First-principles data

r²SCAN ΔSCF on r²SCAN+rVV10 geometries predicts that a C atom (bonded to 3 H and C) of intact adsorbed EtSH on distorted form of the adsorbate-free c-TaN(100) surface (surface coverage 0.65 nm⁻²) (remark: not checked against measurements; the thin slab distorts; the surface is metastable, as it has a lower form; the slab is probably too thin, so it may be 0.4 eV off; a charge-transfer final state, so the main line may lie higher) has a core-level C 1s binding-energy shift (relative to C bonded to 3 H and C in gaseous EtSH, after adding the adsorbate-free surface's work function) of -0.93 eV and a final-state (screening) part of the C 1s shift (relative to C bonded to 3 H and C in gaseous EtSH, after adding the adsorbate-free surface's work function) of -1.71 eV.

PBEsol ΔSCF on r²SCAN+rVV10 geometries gives a C atom (bonded to 2 O and C) of intact adsorbed acetic acid on a-Al2O3 (7.2 OH/nm²) (surface coverage 0.90 nm⁻²) (remark: not checked against measurements; one small patch, and a learned potential made the glass; the surface is metastable, as it has a lower form; less sure, as electrons probably drifted into a level that the hole pulls down) a ΔEB(C 1s) relative to C coordinated by 2 O and one C in AcOH gas of -0.26 eV.

HSE06 ΔSCF on r²SCAN geometries gives a defect pair of a substitutional phosphorus impurity at the carbon site and a carbon self-interstitial in 4H-carborundum [P6_3mc] (4H polytype, charge -1, on the C site with 4 Si at 1.88 to 1.90 Å, atom: C with 1 C at 1.47 Å and 3 Si at 1.70 to 1.93 Å, part of the defect) (remark: such values missed their lab check) a C 1s core-level shift with respect to the site-averaged pristine bulk value of -2.39 eV.

r²SCAN ΔSCF on r²SCAN+rVV10 geometries predicts that a C atom (in C6H18HfN3; bonded to 3 H and N; one of 6 alike) of the adsorbed product of the step Hf(NMe2)4 → Hf(NMe2)3* + NMe2* on Ru(0001), with a quarter layer of O in hcp hollows (2×2) (coverage 0.99 per nm²) (remark: not checked against measurements; the product may have lower forms) has a C 1s CLS (reference: C bonded to 3 H and N in gaseous Hf(NMe2)4, adsorbate-free surface WF added) of -0.57 eV, an initial-state shift ΔE_init(C 1s) relative to C bonded to 3 H and N in a free Hf(NMe2)4 molecule, corrected by adding the work function of the slab without adsorbate of 1.33 eV and a final-state (screening) part of the C 1s shift (relative to C bonded to 3 H and N in gaseous Hf(NMe2)4, after adding the adsorbate-free surface's work function) of -1.90 eV.

r²SCAN ΔSCF on r²SCAN+rVV10 geometries gives a C atom (in a molecule with no bond to the surface; bonded to 3 H and Si; one of 3 alike) of intact adsorbed SiMe3(OMe) on amorphous SiO2 with 4.1 OH per nm² (coverage 0.69 per nm²) (remark: not checked against measurements; one small patch, and a learned potential made the glass; the surface is metastable, as it has a lower form) a core-level C 1s binding-energy shift (relative to C bonded to 3 H and Si in gaseous SiMe3(OMe)) of -0.42 eV, an initial-state part of the C 1s shift (relative to C bonded to 3 H and Si in gaseous SiMe3(OMe)) of 0.19 eV and a final-state (screening) part of the C 1s shift (relative to C bonded to 3 H and Si in gaseous SiMe3(OMe)) of -0.61 eV.

PBEsol ΔSCF on r²SCAN+rVV10 geometries gives a C atom (in CH3; bonded to 3 H, and to Si of the surface) of reacted SiMe3(OMe) (split into C3H9OSi (on Si) and CH3 (on Si)) on bare Si(100), with buckled dimers (p(2×2)) (coverage 0.85 per nm²) (remark: not checked against measurements; other products may be lower) a core-level C 1s binding-energy shift (relative to C bonded to 3 H and O in gaseous SiMe3(OMe)) of -3.21 eV.

HSE06 ΔSCF on r²SCAN+rVV10 geometries predicts that a C atom (bonded to 2 H, C and Al; one of 3 alike) of intact adsorbed AlEt3 on a-HfO2 (6.7 OH/nm²) (surface coverage 0.84 nm⁻²) (remark: not checked against measurements; one small patch, and a learned potential made the glass) has a carbon 1s core-electron binding energy shift (ΔCEBE) from C bonded to 2 H, C and Al in an isolated Al(C₂H₅)₃ molecule of -1.90 eV.

RPBE ΔSCF on r²SCAN+rVV10 geometries predicts that a C atom (in C8H21N2Si; bonded to N and 3 C; one of 2 alike) of reacted SiH2(NHtBu)2 (split into C8H21N2Si (on Si and Ti) and H (on Si)) on TiSi2(001) (Strukturbericht C54, clean surface) (surface coverage 0.64 nm⁻²) (remark: not checked against measurements; the thin slab distorts; the surface is metastable, as it has a lower form; other products may be lower; the hole is probably overscreened in this small cell) has a core-level C 1s binding-energy shift (relative to C bonded to N and 3 C in gaseous SiH2(NHtBu)2, after adding the adsorbate-free surface's work function) of -0.87 eV.

HSE06 ΔSCF on r²SCAN+rVV10 geometries predicts that a C atom (in a molecule with no bond to the surface; bonded to 3 H and N; one of 2 alike) of intact adsorbed SiMe3(NMe2) on a-InGaZnO4 (6.9 OH/nm²) (surface coverage 0.86 nm⁻²) (remark: not checked against measurements; one small patch, and a learned potential made the glass; the surface is metastable, as it has a lower form) has a ΔEB(C 1s) relative to C bound to one N and 3 H in gaseous (CH3)3SiN(CH3)2 of -0.58 eV.

r²SCAN ΔSCF on r²SCAN+rVV10 geometries gives a C atom (bonded to 3 H and C) of intact adsorbed EtSH on bare β-Si3N4(0001) (coverage 0.67 per nm²) (remark: not checked against measurements; the surface is metastable, as it has a lower form; at best metastable, as a reacted form is lower) a shift in carbon 1s binding energy from that of C bonded to 3 H and C in ethyl mercaptan vapor of 0.04 eV, an initial-state part of the C 1s shift (relative to C bonded to 3 H and C in gaseous EtSH) of 1.12 eV and a final-state (screening) part of the C 1s shift (relative to C bonded to 3 H and C in gaseous EtSH) of -1.08 eV.

r²SCAN ΔSCF on HSE06 geometries gives a C atom (bonded to 1 O at 1.57 Å and 3 Si at 1.92 to 2.00 Å; 2.0 Å from the defect's centre; 0.8 Å into the 4H-SiC from the interface at the C face (000-1) of 4H-SiC) at interstitial H (charge +1; 0.8 Å into the amorphous SiO2 from the interface at the C face (000-1) of 4H-SiC) in a stack of nitrided SiO2 on the polar faces of 4H-SiC (remark: atoms' shifts narrowly missed their lab check; one small model of the interface) an EB(C 1s, with defect) − EB(C 1s, same atom without defect) of 0.84 eV.

PBEsol ΔSCF on r²SCAN+rVV10 geometries predicts that a C atom (bonded to 2 H and 2 C; 4.1 Å above the adsorbate-free surface's top heavy atom) of intact adsorbed Ru(EtCp)2 on (111) surface of iridium with 25% of its fcc hollows occupied by oxygen in a 2×2 superstructure (surface coverage 0.98 nm⁻²) (remark: not checked against measurements; partly dissociated, with a bond stretched by over 18%; the hole is probably overscreened in this small cell; a charge-transfer final state, so the main line may lie higher) has a core-level C 1s binding-energy shift (relative to C bonded to 2 H and 2 C in gaseous Ru(EtCp)2, after adding the adsorbate-free surface's work function) of 1.09 eV.

HSE06 ΔSCF on r²SCAN+rVV10 geometries predicts that a C atom (bonded to 2 H, C and S) of intact adsorbed EtSH on hydroxylated anatase TiO2(001) surface (4.7 terminal OH/nm²) (surface coverage 0.78 nm⁻²) (remark: not checked against measurements; the real surface's full reconstruction is left out) has a core-level C 1s binding-energy shift (relative to C bonded to 2 H, C and S in gaseous EtSH) of -0.60 eV.

RPBE ΔSCF on r²SCAN+rVV10 geometries gives a C atom (bonded to 2 O, and to 2 W of the surface) of intact adsorbed CO2 on W(110) (clean surface) (surface coverage 0.88 nm⁻²) (remark: not checked against measurements; at best metastable, as a reacted form is lower) a XPS chemical shift of C 1s vs. C bonded to 2 O in CO2(g) (adsorbate-free surface work function added) of -6.73 eV.

PBEsol ΔSCF on r²SCAN+rVV10 geometries predicts that a C atom (in C8H10O2Ru; bonded to O and Ru; C-O 1.19 Å, C-Ru 1.80 Å) of the adsorbed product of the step Ru(dmbd)(CO)3 → Ru(dmbd)(CO)2* + CO* (dmbd = 2,3-dimethylbutadiene) on bare, unpassivated (100) TiN (surface coverage 0.86 nm⁻²) (remark: not checked against measurements; the product may have lower forms) has a C 1s core-level shift (work function of the adsorbate-free surface added) with respect to C bound to O and Ru in gaseous Ru(dmbd)(CO)3 of -3.75 eV.

HSE06 ΔSCF on r²SCAN+rVV10 geometries gives a C atom (in C2H3O2; bonded to 2 O and C) of reacted acetic acid (split into C2H3O2 (on Al) and H (on N)) on bare, unpassivated (10-10) AlN (surface coverage 1.08 nm⁻²) (remark: not checked against measurements; other products may be lower; less sure, as electrons probably drifted into a level that the hole pulls down) a ΔEB(C 1s) relative to C coordinated by 2 O and one C in AcOH gas of -1.14 eV.

r²SCAN ΔSCF on r²SCAN+rVV10 geometries gives a C atom (bonded to 3 H and N; one of 4 alike) of intact adsorbed Zr(NEtMe)4 on bare MgO(100) (coverage 0.71 per nm²) (remark: not checked against measurements) a C 1s core-level shift (CLS) referenced to C bonded to 3 H and N in a free Zr(NMeEt)4 molecule of -0.81 eV, an initial-state part of the C 1s shift (relative to C bonded to 3 H and N in gaseous Zr(NEtMe)4) of 0.13 eV and a final-state (screening) part of the C 1s shift (relative to C bonded to 3 H and N in gaseous Zr(NEtMe)4) of -0.94 eV.

RPBE ΔSCF on r²SCAN+rVV10 geometries predicts that a C atom (in CH3; bonded to 3 H, and to 3 Rh of the surface; one of 2 alike) of reacted InMe3 (split into CH3In (on Rh) and 2 × CH3 (on Rh)) on Rh(111) (clean surface) (surface coverage 1.01 nm⁻²) (remark: not checked against measurements; other products may be lower) has a C 1s core-level shift (CLS) referenced to C with 3 H and one In as bonded neighbors in the free TMIn molecule, corrected by adding the work function of the adsorbate-free surface of -0.21 eV.

PBEsol ΔSCF on r²SCAN+rVV10 geometries gives a C atom (bonded to H, 2 C and Ni; one of 2 alike) of intact adsorbed NiCp2 on bare, unpassivated (110) RuAl (surface coverage 1.00 nm⁻²) (remark: not checked against measurements; partly dissociated, with a bond stretched by over 18%) a XPS chemical shift of C 1s vs. C bonded to 4 H in CH4(g) (adsorbate-free surface work function added) of -2.00 eV.

PBEsol ΔSCF on r²SCAN+rVV10 geometries predicts that a C atom (in C3H7Cl2Si; bonded to 2 H, C and Si) of reacted Si(nPr)Cl3 (split into C3H7Cl2Si (on O and Zr) and Cl (on Zr)) on hydroxylated monoclinic ZrO2(-111) surface (4.5 bridging OH/nm²) (surface coverage 0.75 nm⁻²) (remark: not checked against measurements; other products may be lower) has a core-level C 1s binding-energy shift (relative to C bonded to 2 H, C and Si in gaseous Si(nPr)Cl3) of -2.05 eV.

PBEsol ΔSCF on r²SCAN+rVV10 geometries predicts that a C atom (in C2H5S; bonded to 2 H, C and S) of reacted EtSH (split into C2H5S (on In) and H (on O)) on bare (111) surface of cubic bixbyite In2O3 (surface coverage 0.56 nm⁻²) (remark: not checked against measurements; other products may be lower) has a core-level C 1s binding-energy shift (relative to C bonded to 2 H, C and S in gaseous EtSH) of -1.07 eV.

RPBE ΔSCF on r²SCAN+rVV10 geometries predicts that a C atom (bonded to H and 2 C, and to Mo of the surface; C-C 1.45 Å, C-surface Mo 2.20 Å; one of 3 alike) of intact adsorbed aniline on bare Mo(110) (coverage 0.89 per nm²) (remark: not checked against measurements) has a C 1s XPS chemical shift, vacuum-referenced by adding the adsorbate-free surface's work function, with respect to C bound to H and 2 C in gas-phase aniline (1.39 and 1.40 Å from its heavy neighbours) of -1.04 eV.